DFT results

Rb2MgCrF6 (space group I4/mmm) was studied in r²SCAN+U, where its me* in the ab plane equals 3.0 mₑ.

Within r²SCAN + SOC, MnTi2S6 (space group #12) is found to have a magnetocrystalline anisotropy energy per unit volume of 0.019 MJ/m³ and a magnetic anisotropy ΔE of 0.021 meV per magnetic atom.

Cu2Cr3TiS8 (space group #166) was studied in r²SCAN + SOC, where its Cr orbital moment for magnetization along the c axis equals -0.016 Bohr magnetons and its m_orb(Cr) for M ∥ a equals -0.017 Bohr magnetons.

The 197Au Mössbauer spectrum of NbVAu (space group #42) was studied in r²SCAN, where its Au Mössbauer ΔEQ equals -1.75 mm/s, its principal EFG component Vzz at the Au site equals -14.8 ×10²¹ V/m² and its electric field gradient asymmetry η at the gold nucleus equals 0.85.

Pd4Pt4Sn (space group #139) was studied in r²SCAN, where its principal EFG component Vzz at the Pt site equals 3.08 ×10²¹ V/m² and its electric field gradient asymmetry η at the platinum nucleus equals 0.29.

Within r²SCAN+rVV10, AgMgInSe3 (space group #8) is found to have a one-dimensional rms displacement of Ag atoms at 298 K of 0.201 Å, a one-dimensional rms displacement of Mg atoms at 298 K of 0.140 Å, a one-dimensional rms displacement of In atoms at 298 K of 0.131 Å and a one-dimensional rms displacement of Se atoms at 298 K of 0.137 Å.

iron-tungsten-boron glass (71 at.% Fe, 7 at.% W and 22 at.% B) was studied in r²SCAN (remark: a learned potential made the glass), where its modulus of elasticity equals 170.868 GPa.

Within r²SCAN+rVV10 with HSE06 band edges, interstitial aluminum in ordered In0.5Al0.5Sb (space group #122) is found to have a (+/-) defect level above the top of the valence band of 1.13 eV and a (+/-) defect level below the bottom of the conduction band of 0.20 eV.

Within r²SCAN+rVV10 with HSE06 band edges, tetragonal neodymium oxytelluride (103) on top of cubic lead fluoride (110) (remark: 4f levels left out; this method missed its lab check) is found to have a conduction band discontinuity ΔEc (positive if higher in the film) of 0.24 eV.

Within r²SCAN+rVV10 shifted to the HSE06 gap, Ca2SnSe3 (space group Immm) is found to have a direct absorption coefficient at 589 nm of 38 per μm.

Rb2Cu(O2)Cl4 (space group #139) was studied in HSE06, where its calculated min. direct gap equals 3.11 eV.

Fe3BO6 (space group Pnma) was studied in r²SCAN + SOC, where its magnetocrystalline anisotropy energy per unit volume equals 0.014 MJ/m³ and its magnetic anisotropy ΔE equals 0.0028 meV per magnetic atom.

Cs3Na2LaF9 (space group P-3m1) was studied in r²SCAN, where its Curie transition temperature equals 63 K, its spin-wave stiffness equals 153 meV Å² and its exchange stiffness coefficient equals 0.21 pJ/m.

Within r²SCAN+rVV10, IO2F (space group P212121) is found to have a one-dimensional rms displacement of I atoms at 0 K of 0.036 Å, a one-dimensional rms displacement of O atoms at 0 K of 0.064 Å and a one-dimensional rms displacement of F atoms at 0 K of 0.070 Å.

Within r²SCAN, Ca2YW2O8(AsO4) (space group #88) is found to have an αe of 5.13, a polaron binding energy E_pol (electron) of 284 meV and a polaronic electron mass of 12 mₑ.

Ga2AlN3 (space group #44) was studied in r²SCAN (remark: signs depend on the cell's orientation), where its EO coefficient r23 equals -0.20 pm/V, its EO coefficient r51 equals 0.18 pm/V, its EO coefficient r42 equals -0.17 pm/V, its EO coefficient r13 equals 0.12 pm/V and its EO coefficient r33 equals -0.02 pm/V.

TiV6Sn6 (space group P6/mmm) was studied in r²SCAN, where its principal EFG component Vzz at the Ti site equals -2.43 ×10²¹ V/m², its electric field gradient asymmetry η at the titanium nucleus equals 0.01, its unsigned quadrupole coupling constant (QCC) of Ti equals 14.5 MHz, its maximum titanium nuclear quadrupole resonance (NQR) frequency equals 3.11 MHz, its principal EFG component Vzz at the V site equals -6.00 ×10²¹ V/m² and its electric field gradient asymmetry η at the vanadium nucleus equals 0.69.

Hydrogen in an interstitial position in rhombohedral LaAlO3 (space group #167) was studied in HSE06, where its metastable (+/0) defect level above the top of the valence band equals 5.34 eV, its metastable (+/0) defect level below the bottom of the conduction band equals 0.12 eV, its metastable (0/-) defect level above the top of the valence band equals 3.26 eV and its metastable (0/-) defect level below the bottom of the conduction band equals 2.21 eV.

Within r²SCAN, Hf2Ta3Ir (space group #194) is found to have a principal EFG component Vzz at the Ir site of -9.34 ×10²¹ V/m², an electric field gradient asymmetry η at the iridium nucleus of 0.00, an unsigned quadrupole coupling constant (QCC) of Ir of 184 MHz and a maximum iridium nuclear quadrupole resonance (NQR) frequency of 92.1 MHz.

Within r²SCAN+rVV10, the 197Au Mössbauer spectrum of BaAu2SnSe4 (space group Ama2) is found to have an Au Mössbauer ΔEQ of -3.40 mm/s, a principal EFG component Vzz at the Au site of -29.9 ×10²¹ V/m² and an electric field gradient asymmetry η at the gold nucleus of 0.66.

Within r²SCAN + SOC, Fe6NiPt (space group #65) is found to have a Pt orbital moment for magnetization along the c axis of 0.114 Bohr magnetons and an orbital magnetic moment of platinum with spins along the b axis of 0.117 Bohr magnetons.

Within r²SCAN + SOC, Sc2Ni9Sn (space group #123) is found to have a magnetocrystalline anisotropy energy per unit volume of 0.028 MJ/m³ and a magnetic anisotropy ΔE of 0.0033 meV per magnetic atom.

Within HSE06 + SOC, holes in Bi2MgSe4 (space group #166) is found to have a max. power factor/τ (T = 600 K) of 9.6 ×10¹⁰ W/(m K² s) and a max. power factor/τ (T = 900 K) of 29 ×10¹⁰ W/(m K² s).

Within HSE06, O on F's site in CaMg(AsO4)F (space group C2/c) is found to have a (3+/2+) defect level above the top of the valence band of 0.23 eV, a (3+/2+) defect level below the bottom of the conduction band of 6.09 eV, a (0/-) defect level above the top of the valence band of 3.27 eV and a (0/-) defect level below the bottom of the conduction band of 3.05 eV.